DFT results

Crystal, Space group, System, Functional, Result
PdCuSb2 (palladium copper antimonide), No. 164, on the lattice of PdAuSb2, DFT (LDA), D(E) averaged from about 0.2 eV below to about 0.2 eV above EF 0.395 states/eV per atom; average Fermi velocity 7.327 10⁵ m/s
Hf2N (hafnium nitride), No. 58, -, DFT-HSE06, D(E) averaged from about 0.2 eV below to about 0.2 eV above EF 0.304 states/eV per atom